First-principles data

Calculations on the gas-phase reaction MoOI2 → MoOI + I with ωB97M(2)//PBE0-D3(BJ) (remark: not checked against measurements) yield a ΔH_298K of reaction of 308.4 kJ/mol. Calculations on LaRhSi (lanthanum rhodium silicide) in P213, #198 (r2SCAN-optimized geometry) with LAK + Boltzmann transport with a constant mean free path (remark: the same calculation in r2SCAN missed its lab check) yield an apparent carrier concentration from the magnitude of the mean Hall coefficient at 295 K of 0.573 ×10²² cm⁻³ and a Hall mobility at 295 K normalized to a 1 nm mean free path of 2.87 cm2/V·s. Calculations on a kink in the B step (close-packed, with a triangular microfacet) on the (111) surface of Cu in Fm-3m (unreconstructed, from the vicinal (9 11 5) surface with kinks 6.3 Å apart and terraces 7.3 Å wide, for the Cu atom with 6 neighbours within 3.03 Å) with PBEsol yield a displacement u⊥ from the bulk lattice site (normal to the vicinal plane, positive outwards) of -0.16 Å, an average relative bond-length change Δd/d_bulk of -2.8 % and an occupied d-band center relative to the Fermi level of -2.33 eV. With r2SCAN with half a core hole, we obtain for an O atom (neighbours Zn at 1.92 Å (which has 4 O), In at 2.23 Å (6 O), In at 2.24 Å (5 O), In at 2.38 Å (6 O)) in amorphous oxide of In and Zn in the atomic ratio 1:3 (pristine structure from quench run 2, 1 eV line broadening, absolute energy scale set by the measured peak of ZnO) (remark: not checked against measurements; a learned potential made the glass) an oxygen K-edge photoabsorption cross section at peak 1 of 2 of 1.14 Mb and an O K-edge XAS intensity at the top of peak 2 of 2 (as a cross section) of 1.03 Mb. With ωB97M-V//ωB97X-D3(BJ), we obtain for gaseous CF3CF2CHF2 (name: 1,1,1,2,2,3,3-heptafluoropropane) (remark: not checked against measurements; the ion is at best metastable) an EA_ad (anion greatly elongated) of -0.19 eV and an anion VDE (highly stretched anion) of 3.32 eV. With BEEF-vdW on rev-vdW-DF2 geometries, we obtain for an ordered monolayer of the phosphonic acid C8H19O3P (R-PO(OH)2 → RPO3* + H2, R = octyl) on bare TiN(100) (4.48 molecules per nm², 2 per cell) (remark: not checked against measurements) a per-molecule reaction energy ΔEr (from the uncoated surface and gaseous reactant, ΔEr < 0 favorable) of -2.66 eV and a work function of the unfunctionalized surface of 3.14 eV. Calculations on the gas-phase reaction CH3CCN(CH3)CH3 → CH3N(CH3)CCCH2 + H with PBE0-D3(BJ) (remark: not checked against measurements) yield a ΔH_298K of reaction of 344.3 kJ/mol and a reaction entropy at 298 K and 1 bar of 117 J/(mol K). Calculations on Si on Mo's site at the 1/2⟨111⟩ screw dislocation in Mo in Im-3m (Burgers vector 1/2⟨111⟩, line along ⟨111⟩, one defect per 8.1 Å of line) with RPBE on PBEsol geometries (remark: the same calculation in r2SCAN missed its lab check in other metals) yield a segregation energy to the dislocation, sign chosen so that positive means attraction of 0.56 eV. With DD-r2SCAN, we obtain for interstitial Ge in diamond cubic Si in Fd-3m (net spin 0 μB at charge 0 and 1 μB at charge -1) (remark: such barriers missed their lab check, and real ones can be far lower) a Marcus-theory energy barrier to electron capture, initial charge 0 of 0.00 eV. With scalar-relativistic r2SCAN, we obtain for an isolated pair of neutral Xe and Hg atoms (lowest electronic state found, spin-unrestricted) a ⟨S**2⟩ at r = 0.4 Å of 6.01, a ⟨S**2⟩ at r = 0.45 Å of 6.01, a ⟨S**2⟩ at r = 0.5 Å of 2.01, a ⟨S**2⟩ at r = 0.6 Å of 6.01, a ⟨S**2⟩ at r = 0.7 Å of 2.01 and a ⟨S**2⟩ at r = 0.8 Å of 6.01. Calculations on the Cl_O defect in amorphous In2O3 (at an O site with original In–O bond lengths of 2.09, 2.14, 2.21 and 2.27 Å) with HSE06 (relaxed in HSE06) (remark: a learned potential made the glass; not checked against measurements; one site in one model; a lower form of another sort isn't counted) yield an energy of reaction of ½Cl2 with the oxygen vacancy of charge 0 to give a filled site of charge +1 (Fermi level at the bottom of the conduction band, negative if energetically favourable) of -1.48 eV and an energy of reaction of ½Cl2 with the oxygen vacancy of charge +2 to give a filled site of charge +1 (Fermi level at the bottom of the conduction band, negative if energetically favourable) of -0.95 eV. Calculations on co-substituted layered hexagonal AlN (no buckling allowed) with Zn at a cation fraction of 2.08% and O at an anion fraction of 2.08% (zero stress, one Al47ZnN47O special quasirandom structure (SQS)) with r2SCAN+rVV10 yield a Bader charge of Al (average) of 2.53 e, a Bader charge of Zn (average) of 1.19 e, a Bader charge of N (average) of -2.52 e and a Bader charge of O (average) of -1.74 e. With r2SCAN with HSE06 band edges + a polaron self-interaction correction, we obtain for Be on In's site in ZnInGaO4 in R3m (remark: a charge may not be stable; this method missed its lab check on levels) a zero-phonon line energy E_ZPL for capture of an electron by the defect with charge 0 of 2.13 eV, a lattice relaxation energy for electron capture by the 0 charge state of 0.97 eV, an average vibrational quantum for electron capture by a centre of charge 0 of 52 meV, a lower bound on the HR factor for electron capture at charge 0 of 18.7, a classical NMP barrier (e⁻ capture, initial charge state 0) of 0.35 eV and a spectral width of the emission at room temperature (e⁻ capture, initial q = 0) of 0.60 eV. With LAK on r2SCAN geometries, we obtain for an In atom (bonded to 5 O and 1 H; to 6 O without the defect; 1.95 Å from the defect) at an O vacancy holding one H (charge +1; as H on metal; the missing O was bonded to 2 In and 1 Zn; nearest metals Zn at 1.8 Å, In at 2.0 Å, In at 2.3 Å, In at 3.3 Å and Zn at 3.5 Å) in amorphous In-Ga-Zn oxide (In:Ga:Zn = 2:1:3) (remark: such values missed their lab check, which had only other elements; a learned potential made the glass) a C_Q (e²qQ/h) of ¹¹⁵In of 227 MHz. With LAK on r2SCAN geometries, we obtain for an In atom (neighbours O at 2.15, 2.15, 2.15 and 2.31 Å; H at 2.19 Å; nearest metal Ga at 2.89 Å; 1.83 Å from the defect) at an O vacancy holding one H (charge 0; as H on metal; the missing O was bonded to 1 In, 2 Ga and 1 Zn; nearest metals In at 1.8 Å, Ga at 2.0 Å, Zn at 2.2 Å, Ga at 2.5 Å and Ga at 3.5 Å) in amorphous In-Ga-Zn oxide (In:Ga:Zn = 3:2:1) (remark: a learned potential made the glass; it may ionize in a larger cell; this form is never the stable one in HSE06) a Ns↑ − Ns↓ in the atom's PAW sphere of 0.041 electrons, a l = 1 projected spin population in the atom's PAW augmentation sphere of 0.035 electrons and a d spin density integrated over the atom's PAW sphere of 0.009 electrons. Calculations on the electron-attachment-induced cleavage of vapor-phase LaCl2 into neutral LaCl and the atomic chlorine anion with CCSD(T)//ωB97X-D3(BJ) (remark: not checked against measurements; a ground state's spin is unsure) yield a thermochemical threshold Eth(0 K) of 1.60 eV. With r2SCAN-D4//ωB97X-D3(BJ), we obtain for the gas-phase dissociative electron attachment e⁻ + MoOCl(NEtMe) → MoOCl + NEtMe⁻ (remark: not checked against measurements; a ground state's spin is unsure) a thermochemical threshold Eth(0 K) of 2.78 eV. With PBEsol, we obtain for ZrO2:Ca (Pca2₁, 3.12% cation-site substitution, 1.56% of O sites vacant for charge balance) ((001) layer strained biaxially by +1%, random alloy modelled by a single Zr31CaO63 SQS, no domain walls, long axis as 1 and polarization direction as 3, fluorite taken as the nonpolar reference) (remark: not checked against measurements) an effective piezoelectric coefficient d33,f of a clamped film along the film normal of -4.90 pm/V. With r2SCAN on r2SCAN+rVV10 geometries, we obtain for an S atom (bonded to H and C, and to Si of the surface) of intact adsorbed EtSH on dehydrated amorphous SiO2 surface exposing strained silicon atoms and bearing 1.4 free OH groups per square nanometer (surface coverage 0.69 nm⁻²) (remark: one small patch, and a learned potential made the glass; the surface is metastable, as it has a lower form; at best metastable, as a reacted form is lower) a ground-state QTAIM charge of S of -0.10 e, a Bader charge of S with the core hole (hole charge included) of -0.11 e and a number of electrons gained by the adsorbate on core-hole formation from Bader analysis, which overestimates the charge transfer of 0.18. With HSE06 ΔSCF, we obtain for a Si atom (bonded to 4 N at 1.72 to 1.78 Å; 3.5 Å from the defect's centre; 3.5 Å into the amorphous Si3N4 from the interface) at interstitial H (charge -1; 1.1 Å into the amorphous Si3N4 from the interface) in a stack of Si3N4/Si(001) stack (remark: atoms' shifts narrowly missed their lab check; one small model of the interface; the frozen core made Si's shifts 12% too large in test molecules; includes this model's interface dipole) a Si 2p core-level shift relative to the mean binding energy inside defect-free Si of 2.32 eV. Calculations on the ionization of the monoanion [ZnCl3(H2O)]⁻ to the dianion [ZnCl3(OH)]²⁻ and H⁺ in aqueous media with LC-ωPBE-D3(BJ)/SMD//B3LYP-D4 with no outer waters and a literature proton hydration energy (remark: the same calculation in ωB97M-V/SMD missed its lab check; the method's mean absolute error on like measurements is 4.1 log units) yield a pK_a at 25 °C of 13.9. Calculations on an Al atom (bonded to 1 H at 1.76 Å and 4 N at 1.93 to 2.00 Å; bonded to the added H; 0.9 Å into the Al0.25Ga0.75N from the interface at the N face (000-1) of GaN) at interstitial H (charge -1; 0.3 Å into the Al0.25Ga0.75N from the interface at the N face (000-1) of GaN) in a stack of Al0.25Ga0.75N grown pseudomorphically on GaN(0001) with r2SCAN ΔSCF on HSE06 geometries (remark: atoms' shifts narrowly missed their lab check; one small model of the interface; the alloy is an ordered stand-in; the frozen core made Al's shifts 12% off in test molecules) yield a shift in the aluminum 2p core-electron binding energy from its mean inside the pristine Al0.25Ga0.75N of -0.63 eV. Calculations on the Σ21 (4-21)[11-2] symmetric tilt grain boundary in fcc Ag with r2SCAN + Landauer transport (remark: this method missed its lab check) yield a specific resistance of 0.105 fΩ m², a R̄ of 8.51 % and an areal Landauer conductance of 0.8071 ×10¹⁵ S/m². Calculations on the reaction iPrOH → OiPr* + H* (by O-H scission; iPrOH = isopropanol) on amorphous HfO2 with 6.7 OH/nm² (1.19 nm² of surface per supercell) with optB88-vdW//r2SCAN+rVV10 (remark: not checked against measurements; one patch of a glass that a learned potential made) yield an energy of the adsorbed products relative to the separated reactants of -1.08 eV.